DFT results

formula, space group, system, functional, remark, surface energy [J m⁻²]
Cu4Al3, R3m, "(11-20) surface, 4.1 Å film", OFR2, doubtful: it includes the strain energy of another functional's geometry, 1.4
Ru2GeSn, "P4/mmm, tetragonal", "(110) surface, 4.4 Å slab", HSE, doubtful: it includes the strain energy of another functional's geometry, 1.5
MgCdZnSe3, "Imm2, orthorhombic", "(010) surface, 6.2 Å slab", PET-OMat-S (machine-learned potential), -, 0.4
RhCo4, "R-3m, rhombohedral", "(10-11) surface, 6.6 Å slab", GGA-PBEsol, -, 2.8
Mn3Ru2CoAs3, "Amm2, orthorhombic", "(010) surface, 22.0 Å slab", GGA-PBEsol, -, 1.9
WMoC2, "Imm2, orthorhombic", "(100) surface, 7.2 Å slab", r²SCAN+rVV10, -, 4.2
Sr3In2Sn2, Immm, "(010) surface, 9.8 Å film", PET-MAD-S 1.6 (machine-learned potential), -, 0.8
VCo3Ni4, I4/mmm, "(100) surface, 8.6 Å film", MACE-MPA-0 (machine-learned potential), -, 2.6